Simulation summary

## a 4-layer stack of MoSe2 in AbA BcB CbC BaB stacking, sites lettered from the bottom, anions in capitals
LDA results
remark: not checked against measurements
energy of the valence band top measured from the vacuum level above: -5.262 eV
EC − E_vac,top: -4.417 eV

## 4-layer WSe2 with mixed 3R/2H stacking (AbA BcB CbC AcA), sites lettered from the bottom, anions in capitals
rev-vdW-DF2 results
remark: not checked against measurements
energy of the valence band top measured from the vacuum level above: -5.060 eV
EC − E_vac,top: -3.975 eV

## antiparallel bilayer of MgCl2 on H-MoTe2 in AbA CbA stacking, sites lettered from the bottom, anions in capitals, strained to a common lattice
rev-vdW-DF2 with spin-orbit coupling results
remark: not checked against measurements
valence-band maximum (VBM) at K vs. vacuum above the slab: -4.809 eV
share of the VBM partial charge density in layer 1 from the bottom: 100 %
share of the VBM partial charge density in layer 2 from the bottom: 0.00 %
CBM at K vs. vacuum (top surface): -3.881 eV
layer-projected weight of the conduction band minimum (CBM) on layer 1 from the bottom: 100 %
layer-projected weight of the conduction band minimum (CBM) on layer 2 from the bottom: 0.00 %

## 5-layer stack of BN in Ab Ca Bc Cb Ba stacking, sites lettered from the bottom, anions in capitals
LDA results
remark: not checked against measurements
energy of the valence band top measured from the vacuum level above: -6.000 eV
EC − E_vac,top: -1.942 eV

## a 4-layer stack of WS2 in AbA BcB CbC AcA stacking, sites lettered from the bottom, anions in capitals
r2SCAN+rVV10 results
remark: not checked against measurements
vacuum-aligned VBM at Γ (upper-side vacuum): -5.309 eV
share of the VBM partial charge density in layer 1 from the bottom: 10 %
share of the VBM partial charge density in layer 2 from the bottom: 40 %
share of the VBM partial charge density in layer 3 from the bottom: 40 %
share of the VBM partial charge density in layer 4 from the bottom: 10 %
E_CBM(0.53 Γ→K) − E_vac (top side): -4.011 eV

## 3-layer stack of MoSi2N4 in AbBcBbA BcCaCcB AbBcBbA stacking, sites lettered from the bottom, anions in capitals
LDA results
remark: not checked against measurements
energy of the valence band top measured from the vacuum level above: -5.534 eV
EC − E_vac,top: -3.950 eV

## antiparallel bilayer ZrSe2 with AbC AcB stacking, sites lettered from the bottom, anions in capitals
LDA results
remark: not checked against measurements; rough, as the gap is nearly or fully closed
energy of the valence band top measured from the vacuum level above: -5.546 eV
EC − E_vac,top: -5.420 eV

## 4-layer stack of WSi2N4 in AbBcBbA BcCaCcB CaAbAaC AbBcBbA stacking, sites lettered from the bottom, anions in capitals
rev-vdW-DF2 with spin-orbit coupling results
remark: not checked against measurements
vacuum-aligned VBM at Γ (upper-side vacuum): -4.940 eV
share of the VBM partial charge density in layer 1 from the bottom: 90 %
share of the VBM partial charge density in layer 2 from the bottom: 10 %
share of the VBM partial charge density in layer 3 from the bottom: 0.00 %
share of the VBM partial charge density in layer 4 from the bottom: 0.00 %
CBM at K vs. vacuum (top surface): -3.319 eV

## monolayer HfS2 on a polar monolayer of CuInP2S6, √3×√3 on 1×1 cells, rotated by 30°, the polar layer strained to fit, the polar layer's dipole towards HfS2, which lies on its side with the Cu
HSE06 on r2SCAN+rVV10 geometries results
remark: not checked against measurements
valence band maximum relative to the vacuum above (at K in the supercell's folded zone): -6.568 eV
share of the VBM partial charge density in layer 1 from the bottom: 100 %
share of the VBM partial charge density in layer 2 from the bottom: 0.00 %
conduction band minimum relative to the vacuum above (at M in the supercell's folded zone): -4.939 eV
layer-projected weight of the conduction band minimum (CBM) on layer 1 from the bottom: 1 %
layer-projected weight of the conduction band minimum (CBM) on layer 2 from the bottom: 99 %

## a bilayer of WSSe (Se-W-S from the bottom) on WSe2 in AbA BaB stacking, sites lettered from the bottom, anions in capitals, strained to a common lattice
LDA results
remark: not checked against measurements
energy of the valence band top measured from the vacuum level above: -5.859 eV
EC − E_vac,top: -4.598 eV

## 5-layer MoS2 slab with the stacking sequence AbA-CaC-AbA-CaC-AbA, sites lettered from the bottom, anions in capitals
HSE06 on r2SCAN+rVV10 geometries results
remark: not checked against measurements
vacuum-aligned VBM at Γ (upper-side vacuum): -5.775 eV
share of the VBM partial charge density in layer 1 from the bottom: 5 %
share of the VBM partial charge density in layer 2 from the bottom: 25 %
share of the VBM partial charge density in layer 3 from the bottom: 40 %
share of the VBM partial charge density in layer 4 from the bottom: 25 %
share of the VBM partial charge density in layer 5 from the bottom: 5 %

## two-layer H-MoTe2 slab with parallel orientation and AbA-BcB stacking order, under a vertical pressure of 4 GPa, sites lettered from the bottom, anions in capitals
optB86b-vdW results
remark: not checked against measurements
energy of the valence band top measured from the vacuum level above: -4.668 eV
EC − E_vac,top: -4.063 eV

## a parallel bilayer of SnSe2 on GaSe in AbbA BcA stacking, sites lettered from the bottom, anions in capitals, strained to a common lattice
optB86b-vdW results
remark: not checked against measurements
energy of the valence band top measured from the vacuum level above: -5.883 eV
EC − E_vac,top: -5.355 eV

## H-MoSTe-on-MoSe2 bilayer (AbA CbC, upper layer S-Mo-Te from the interface outward), sites lettered from the bottom, anions in capitals, strained to a common lattice
rev-vdW-DF2 with spin-orbit coupling results
remark: not checked against measurements
vacuum-aligned VBM at Γ (upper-side vacuum): -3.905 eV
share of the VBM partial charge density in layer 1 from the bottom: 54 %
share of the VBM partial charge density in layer 2 from the bottom: 46 %
E_CBM(0.56 Γ→K) − E_vac (top side): -3.533 eV
layer-projected weight of the conduction band minimum (CBM) on layer 1 from the bottom: 4 %
layer-projected weight of the conduction band minimum (CBM) on layer 2 from the bottom: 96 %

## monolayer InSe on a polar monolayer of α-In2Se3-type Ga2Te3, 1×1 on 1×1 cells, the polar layer strained to fit, the polar layer's dipole towards InSe, which lies on its fourfold side
rev-vdW-DF2 results
remark: not checked against measurements; rough, as the gap is nearly or fully closed
energy of the valence band top measured from the vacuum level above: -4.688 eV
EC − E_vac,top: -4.719 eV

## MoSe2 monolayer supported on a polar α-In2Se3-like In2S3 monolayer, 2×2 on √3×√3 cells, rotated by 30°, the polar layer strained to fit, the polar layer's dipole towards MoSe2, which lies on its fourfold side
r2SCAN+rVV10 results
remark: not checked against measurements
valence band maximum relative to the vacuum above (at K in the supercell's folded zone): -5.583 eV
share of the VBM partial charge density in layer 1 from the bottom: 0.00 %
share of the VBM partial charge density in layer 2 from the bottom: 100 %
conduction band minimum relative to the vacuum above (at K in the supercell's folded zone): -3.999 eV
layer-projected weight of the conduction band minimum (CBM) on layer 1 from the bottom: 0.00 %
layer-projected weight of the conduction band minimum (CBM) on layer 2 from the bottom: 100 %

## HfSe2 monolayer supported on a polar α-In2Se3-like In2S3 monolayer, 1×1 on 1×1 cells, the polar layer strained to fit, the polar layer's dipole towards HfSe2, which lies on its fourfold side
rev-vdW-DF2 with spin-orbit coupling results
remark: not checked against measurements
vacuum-aligned VBM at Γ (upper-side vacuum): -5.416 eV
share of the VBM partial charge density in layer 1 from the bottom: 100 %
share of the VBM partial charge density in layer 2 from the bottom: 0.00 %
CBM energy at the M point referenced to the top-surface vacuum level: -5.185 eV
layer-projected weight of the conduction band minimum (CBM) on layer 1 from the bottom: 1 %
layer-projected weight of the conduction band minimum (CBM) on layer 2 from the bottom: 99 %

## antiparallel bilayer of H-WTe2 on H-MoTe2 in AbA BaB stacking, sites lettered from the bottom, anions in capitals, strained to a common lattice
rev-vdW-DF2 with spin-orbit coupling results
remark: not checked against measurements
valence-band maximum (VBM) at K vs. vacuum above the slab: -4.652 eV
share of the VBM partial charge density in layer 1 from the bottom: 4 %
share of the VBM partial charge density in layer 2 from the bottom: 96 %
E_CBM(0.57 Γ→K) − E_vac (top side): -3.968 eV
layer-projected weight of the conduction band minimum (CBM) on layer 1 from the bottom: 60 %
layer-projected weight of the conduction band minimum (CBM) on layer 2 from the bottom: 40 %

## MoSSe monolayer stacked on a MoSe2 monolayer in the AbA CaC configuration with its S-Mo-Se planes running upward, sites lettered from the bottom, anions in capitals, strained to a common lattice
rev-vdW-DF2 results
remark: not checked against measurements
energy of the valence band top measured from the vacuum level above: -4.778 eV
EC − E_vac,top: -4.000 eV

## 4-layer stack of InSe in AbbA CaaC AbbA BaaB stacking, sites lettered from the bottom, anions in capitals
rev-vdW-DF2 with spin-orbit coupling results
remark: not checked against measurements
VBM energy at 0.15 of the way from Γ to K, with the vacuum level above the slab set to zero: -5.614 eV
share of the VBM partial charge density in layer 1 from the bottom: 16 %
share of the VBM partial charge density in layer 2 from the bottom: 36 %
share of the VBM partial charge density in layer 3 from the bottom: 33 %
share of the VBM partial charge density in layer 4 from the bottom: 14 %
conduction band minimum at Γ relative to the top vacuum level: -5.024 eV

## a bilayer of H-WSTe (Te-W-S from the bottom) on WSe2 in AbA CaC stacking, sites lettered from the bottom, anions in capitals, strained to a common lattice
LDA results
remark: not checked against measurements
energy of the valence band top measured from the vacuum level above: -6.022 eV
EC − E_vac,top: -4.969 eV

## an SnS-type monolayer of GeSe, at +2% strain along the zigzag axis with the other axis held, relaxed from a polar start
r²SCAN results
remark: not checked against measurements
energy of the valence band top measured from the vacuum level above: -5.233 eV
EC − E_vac,top: -3.288 eV

## single-layer SnS sheet with the SnS-type lattice, at -1% biaxial strain, relaxed from a polar start
r²SCAN results
remark: not checked against measurements
energy of the valence band top measured from the vacuum level above: -4.958 eV
EC − E_vac,top: -3.116 eV

## a bilayer of α-In2Se3 (fourfold side down) in AbBcA BaAcB stacking, sites lettered from the bottom, anions in capitals
rev-vdW-DF2 with spin-orbit coupling results
remark: not checked against measurements; rough, as the gap is nearly or fully closed; a layer's own planes slip at some shifts, so it may keep its form only by symmetry
VBM energy at 0.04 of the way from Γ to K, with the vacuum level above the slab set to zero: -6.456 eV
share of the VBM partial charge density in layer 1 from the bottom: 76 %
share of the VBM partial charge density in layer 2 from the bottom: 24 %
E_CBM(0.04 Γ→K) − E_vac (top side): -6.441 eV
layer-projected weight of the conduction band minimum (CBM) on layer 1 from the bottom: 4 %
layer-projected weight of the conduction band minimum (CBM) on layer 2 from the bottom: 96 %